{"formula": "Mg2PdAu4Zn", "sg": "P4/mmm", "case": "Ga substituting for Au, 1 in 16", "xc": "DFT-r2SCAN", "remark": "doubtful", "near-Fermi-level density of states (DOS, window half-width ≈ 0.4 eV) [states/eV per atom]": 0.274}
{"formula": "rhombohedral Ti5Al2N3", "sg": "#166", "xc": "OFR2", "near-Fermi-level density of states (DOS, window half-width ≈ 0.4 eV) [states/eV per atom]": 0.456}